Computed values

crystal & space group & method & average volume per atom [Å³ per atom] \\
\hline
ordered GaTe$_{0.25}$Se$_{0.25}$S$_{0.5}$ & P3m1 & PET-MAD-S 1.6+D3(BJ) (machine-learned potential) & 24 \\